Co2NiPd [P21/m] | GGA-PBEsol (remark: without LO-TO splitting) | highest zone-center phonon frequency: 281 cm⁻¹
triclinic ScSeS [No. 2] | HSE06 hybrid DFT | volume: 21.4 Å³ per atom
orthorhombic BaPd2Zn [No. 59] | GGA-PBEsol | shear modulus (Hill average): 20.73 GPa | Young's modulus (Hill average): 54.69 GPa | Poisson's ratio (Hill average): 0.319 | longitudinal speed of sound in a polycrystal: 3.199 km/s | transverse speed of sound in a polycrystal: 1.649 km/s | elastic Debye temperature: 194.3 K
rhombohedral Sc2GeO4 [No. 166], 1.5 GPa | r2SCAN meta-GGA | lattice constant a: 3.232 Å | lattice constant c: 29.60 Å | density: 4.215 g/cm³ | mean distance to the nearest neighbour: 2.148 Å | shortest distance from O to its first shell of neighbours: 2.003 Å | longest distance from O to its first shell of neighbours: 2.365 Å
tetragonal Cs2ScBr5 [No. 123] | r2SCAN meta-GGA | shear modulus (Hill average): 6.36 GPa | Young's modulus (Hill average): 16.01 GPa | elastic constant C11: 19.60 GPa | elastic constant C12: 1.63 GPa | elastic constant C13: 5.85 GPa
trigonal Zr2CuAsP [No. 156] | WC | density of states within about 0.2 eV of the Fermi level: 0.471 states/eV per atom
Co2Mg3 [P-3m1], on the lattice of Co2In3 | HSE06 hybrid DFT | net magnetic moment: 0.64 μB per atom
Ge3S2Te4 [P3m1], at 3 GPa | N12-SX | density of states within about 0.2 eV of the Fermi level: 0.447 states/eV per atom